## Ta2B9 in P31m
r2SCAN meta-GGA results
theoretical band gap: 0.00 eV

## Tl2AgAuCl4 in P42/mcm
HSE06 hybrid DFT results
theoretical band gap: 2.68 eV

## Ca4FeO5 in R-3m
r²SCAN+U results
theoretical band gap: 2.75 eV

## BaGa4Te5 in C2/m
r²SCAN+rVV10 results
theoretical band gap: 1.37 eV

## Ni(OH)3 in P1
r²SCAN+U+rVV10 results
theoretical band gap: 0.98 eV

## LiBi3O4I2 in Cmcm
HSE06 hybrid DFT results
theoretical band gap: 2.73 eV

## Y2FeSnO7 in C2/m
r²SCAN+U results
theoretical band gap: 0.21 eV

## LiMnGeF7 in Pnn2
HSE06 hybrid DFT results
theoretical band gap: 4.98 eV